## BiBa$_6$Na$_2$SbO$_{12}$ in #148
MACE-MPA-0 (machine-learned potential) results
Hill-averaged shear modulus G$_H$: 36.59 GPa
isotropic Young's modulus in the Voigt–Reuss–Hill (VRH) scheme: 93.82 GPa
maximum zone-centre phonon frequency ω$_{max}$ of the modelled cell: 575.7 cm⁻¹
alloy formation enthalpy from the R$\bar{3}$c parent compounds NaBa$_3$BiO$_6$ and NaBa$_3$SbO$_6$: -2.575 meV atom⁻¹
Poisson's ratio (Voigt–Reuss–Hill average): 0.282
polycrystalline P-wave velocity: 4.505 km/s

## c-boron nitride, (110) facet, 5.1 Å film
DFT-LDA results
remark: doubtful: it includes the strain energy of another functional's geometry
specific surface energy: 3.32 J/m^2

## chalcopyrite copper gallium selenide, tellurium incorporated on the selenium sublattice, 1 in 20
DFT (PBEsol) results
lattice constant a: 5.588 Å
length of lattice vector c: 11.12 Å
mean dopant–neighbour distance over the 4 closest atoms: 2.551 Å
volumetric strain based on volume per atom: 1.133 %

## Nb$_2$VTaO$_{10}$ in #6
vdW-DF2 results
remark: doubtful: it relaxed to a cell whose proportions differ from the given one's by over 8%
theoretical band gap: 1.61 eV

## Li$_4$Nb$_3$Ti in #166, copper incorporated on the lithium sublattice (site 1 of 2), under -1% of biaxial strain in the (111) plane, 1 in 16
DFT-LDA results
remark: doubtful: it includes the strain energy of another functional's geometry
substitution energy E$_{sub}$: -1.01 eV

## BiSbSeTe2 in R3m
r2SCAN+D3(BJ) results
atomic volume: 31.8 Å³/atom

## wurtzite cadmium(II) oxide, (11$\bar{2}$0) facet, 7.3 Å film
BLYP results
electron affinity: 4.99 eV

## Ga$_2$Li$_3$ in #166, (0001) facet, 13.8 Å film
DFT (PBE) results
vacuum work function: 4.27 eV

## SnGe$_5$N$_8$ in #6
r2SCAN meta-GGA results
theoretical largest E$_g$ near the Fermi energy: 2.018 eV
theoretical energy gap between occupied and unoccupied states: 2.018 eV

## GeSe$_2$ (germanium diselenide) in #164, two-dimensional crystal, 2 layers
optB88-vdW results
cleaving energy: 0.38 J/m^2

## hexagonal close-packed titanium, (11$\bar{2}$0) facet, 7.3 Å film
DFT (PBEsol) results
remark: doubtful
D(E) averaged from about 0.2 eV below to about 0.2 eV above E$_F$: 1.130 states/eV per atom

## HgZn$_5$S$_4$Se$_2$ in #8
PET-OMAD-S (machine-learned potential) results
formation enthalpy: -0.67 eV per atom